Computed values

crystal & symmetry & case & theory & wavenumber of the lowest-lying optical phonon at the Brillouin zone centre (negative if imaginary) [1/cm] \\
\hline
Sr$_3$Fe$_2$O$_5$ & No. 71 & at 6 gigapascals & r²SCAN & 89.61 \\
IrCd2 & Fm-3m & on the lattice of IrIn2 & N12 & 139.7 \\
Ag$_2$CdGeS$_4$ & No. 82 & (001) in-plane biaxial strain of +2.25%, no out-of-plane cell relaxation & GGA-PBEsol & 34.85 \\
CoNiAl$_2$ & No. 123 & constrained to the CoNiZn$_2$ lattice & r²SCAN & 192.5 \\